MgO (Fm-3m), Pt on Mg's site, charge 0, spin 1, about Oh symmetry by PBEsol on HSE06 geometries -> net unpaired spin on all magnesium atoms combined 0.03 electrons, net unpaired spin on all oxygen atoms combined 0.72 electrons, net unpaired spin on all platinum atoms combined 1.24 electrons